tetragonal CaTiO$_{3}$ (space group #140), uniaxial [110] strain of -0.75% by r2SCAN meta-GGA (remark: without LO-TO splitting) -> ω$_{max}$(Γ) 846 cm⁻¹
cubic BaNbS$_{3}$ (space group #221), (001) in-plane biaxial strain of +0.5% by HSE06 hybrid DFT -> average volume per atom 23.0 A^3/atom
rhombohedral Sc$_{4}$IrCoPd$_{2}$ (space group #166) by MACE-MPA-0 (machine-learned potential) -> formation enthalpy -0.80 eV atom⁻¹
triclinic Ag$_{3}$AuCd$_{2}$O$_{8}$ (space group #2), (010) in-plane biaxial strain of -2.4% by DFT (PBEsol) (remark: doubtful) -> hole effective mass m$_{h}$* harmonically averaged over directions 2.659 m₀
Cs2NaNbOF5 (space group I4mm), +0.5% uniaxial strain along [110] by DFT-LDA -> mean density of states in a window of roughly ±0.2 eV centred on E$_{F}$ 0.542 states/eV per atom
monoclinic Ni$_{3}$Cu$_{7}$ (space group #12), (010) in-plane biaxial strain of +3% by PET-OMat-S (machine-learned potential) -> average volume per atom 11.6 A^3/atom
tetragonal InTiPt$_{6}$ (space group #123) by DFT-LDA (remark: doubtful: it includes the strain energy of another functional's geometry) -> formation enthalpy -0.67 eV atom⁻¹
orthorhombic GaB$_{2}$N$_{2}$P (space group #42) by r2SCAN+rVV10 -> average volume per atom 11.8 A^3/atom
orthorhombic Y$_{3}$NbO$_{7}$ (space group #62) by MACE-MPA-0 (machine-learned potential) -> lowest ω$_{opt}$(Γ) (< 0 if imaginary) 47.38 cm⁻¹
tetragonal CdHg$_{2}$ZnTe$_{4}$ (space group #82), (001) in-plane biaxial strain of +1.6% by CAM-B3LYP -> calculated VBM–CBM gap 2.83 eV
monoclinic ordered Hf$_{0.5}$Ti$_{0.5}$Te$_{2}$ (space group #10) by r2SCAN+rVV10 (remark: doubtful: it includes the strain energy of another functional's geometry) -> formation enthalpy -0.89 eV atom⁻¹
trigonal CoCu$_{3}$Al$_{6}$ (space group #156), uniaxial [1-100] strain of -0.5% by r2SCAN meta-GGA -> average Poisson strain 0.109 %
monoclinic SnSi$_{5}$ (space group #13), using the GeSi$_{5}$ cell parameters by OFR2 -> calculated VBM–CBM gap 0.23 eV
Hg6SSeTe4 (space group P3m1) by Stillinger-Weber (force field) -> compression modulus 47 GPa
rhombohedral Hf$_{4}$Co$_{2}$Cu (space group #166), uniaxial [0001] strain of -2.4% by r2SCAN meta-GGA -> cell length a 4.469 Å, c-axis lattice parameter 20.77 Å, theoretical density 12.42 g/cm3, mean distance to the closest neighbouring atom 2.600 Å, shortest Co–neighbor distance in the first coordination shell 2.542 Å, distance from cobalt to the furthest atom in its first coordination sphere 3.081 Å
rhombohedral AgZnIn$_{2}$ (space group #166), (0001) in-plane biaxial strain of +2.4% by r2SCAN meta-GGA (remark: doubtful) -> average band velocity magnitude at E$_{F}$ 9.838 10⁵ m/s